Computed values

We ran DFT-LDA on CaZnW2O8 (space group P2) and found that its computed bandgap is 3.2 eV.
We ran rigid-ion Morse (force field) on ZrGeSi2O8 (space group C2/m) (+2.4% biaxial strain in the (001) plane) and found that its volume per atom is 10 A^3/atom.